B3LYP-D4/C-PCM run on F⁻-promoted hydrolytic cleavage of the Si–N bond of Si(NHSiH3)3-NH2 (a cluster representing silicon nitride) in water, explicit solvation by 3 further H2O, 1 mol dm⁻³ etchant, by an associative mechanism (remark: this method missed its lab check; ωB97M-V's Si-N barriers are far below those from measured etch rates) finished: Gibbs free energy increase at 25 °C between the two points that define the ωB97M-V barrier = 99.1 kJ/mol
B3LYP-D4/C-PCM run on aqueous cleavage of the Si-Si bond of Si(BH3⁻)(SiH3)(OH)-SiH3 (a cluster model of silicon with boron) by HF, 3 additional explicit water molecules, 1 M etchant, direct pathway without adduct formation (remark: this method missed its lab check) finished: Gibbs free energy increase at 25 °C between the two points that define the ωB97M-V barrier = 112.2 kJ/mol
B3LYP-D4/C-PCM run on the aqueous cleavage of the Si-N bond of Si(NH2)2F-NH2 (a cluster model of silicon nitride) by water, 3 further explicit waters, in pure water, associative path (remark: this method missed its lab check; ωB97M-V's Si-N barriers are far below those from measured etch rates) finished: Gibbs free energy increase at 25 °C between the two points that define the ωB97M-V barrier = 64.3 kJ/mol
B3LYP-D4/C-PCM run on Ga–O cleavage of [Ga(OH)3-OSi(OH)3]⁻(aq) by HF2⁻(aq) (Ga silicate cluster model), extra explicit waters: 3, etchant: 1 M, path: new group binds to the metal first (remark: this method missed its lab check; continuum solvation is poor at so high a charge; the metal has fewer neighbors than in many solids, so may react far more easily than its film; the metal may hold too few waters; ωB97M-V's barriers on metals are below measured ones; forms with a further bridge, which can be much lower, were left out) finished: Gibbs free energy increase at 25 °C between the two points that define the ωB97M-V barrier = 45.2 kJ/mol